Calculated properties

N vacancy with added OH near the interface of Si3N4 on the polar faces of GaN, Ga-face GaN(0001)/Si3N4, interface no. 1, 1.4 Å on the GaN side; r²SCAN (remark: one site in one model; the passivant doesn't stay bonded at the defect; not checked against measurements); OH-radical binding energy (bound if >0), q = 0 before and after binding: 5.52 eV; Eb(OH) relative to the isolated OH radical, Eb > 0 if bound, EF = EC of GaN: 5.52 eV
threefold-coordinated Si (three Si neighbours) with added OH, close to the interface of HfSiO4 on Si(001), interface 1 (HfSiO4 on the upper Si(001) face), 0.7 Å into the Si; HISS (remark: one site in one model; the site was built around H, so may be tight; a lower structure may be missing; its depth differs with its charge; not checked against measurements); OH-radical binding energy (bound if >0), q = 0 before and after binding: 4.58 eV; binding energy (bound if positive) w.r.t. the free OH radical, p-type limit with EF at the VBM of Si: 4.34 eV; energy released on binding a free OH radical, Fermi level at the middle of the Si band gap: 4.58 eV; Eb relative to an isolated OH radical (positive if bound), EF at the conduction-band minimum of Si: 4.47 eV